DFT results

Task: estimate the DFT-PBE result for Cs2AgCrS4 (I-4).
Answer: largest site-resolved magnetic moment 0.96 μ_B, magnetic polarization J 0.05 T, magnitude of the spin polarization at the Fermi level 100 % and energetic preference for ferromagnetism over the lowest-lying alternative ordering 21.5 meV per magnetic atom

Task: estimate the r2SCAN+rVV10 result for RbMn4As3 (R3m).
Answer: largest site-resolved magnetic moment 4.08 μ_B, magnetic polarization J 0.00 T and energetic preference for ferromagnetism over the lowest-lying alternative ordering -311.8 meV per magnetic atom

Task: estimate the r2SCAN+U result for Mg5Ni2O8 (P42/mmc).
Answer: largest site-resolved magnetic moment 1.68 μ_B, magnetic polarization J 0.00 T and energetic preference for ferromagnetism over the lowest-lying alternative ordering -52 meV per magnetic atom

Q: What does DFT (r2SCAN) give for TlCrBr3 (C2/c)?
A: The largest site-resolved magnetic moment is 3.51 μ_B, the magnetic polarization J is 0.00 T and the energetic preference for ferromagnetism over the lowest-lying alternative ordering is -26 meV per magnetic atom.

Q: What does DFT (r2SCAN) give for Gd2NiSi2 (C2/m) (remark: the magnetic order is undecided)?
A: The largest site-resolved magnetic moment is 7.25 μ_B, the magnetic polarization J is 1.81 T, the magnitude of the spin polarization at the Fermi level is 1 % and the energetic preference for ferromagnetism over the lowest-lying alternative ordering is 0.0 meV per magnetic atom.

Q: What does r2SCAN+rVV10 give for Cr3S2Cl2 (P-1)?
A: The largest site-resolved magnetic moment is 3.33 μ_B, the magnetic polarization J is 0.00 T and the energetic preference for ferromagnetism over the lowest-lying alternative ordering is -48.6 meV per magnetic atom.

Q: What does r2SCAN+rVV10 give for Cs2RhCl6 (I4/mmm)?
A: The largest site-resolved magnetic moment is 0.60 μ_B, the magnetic polarization J is 0.05 T and the energetic preference for ferromagnetism over the lowest-lying alternative ordering is 4 meV per magnetic atom.

Q: What does r2SCAN+rVV10 give for CmHBr2 (P6_3/mmc)?
A: The largest site-resolved magnetic moment is 6.30 μ_B, the magnetic polarization J is 0.00 T and the energetic preference for ferromagnetism over the lowest-lying alternative ordering is -7 meV per magnetic atom.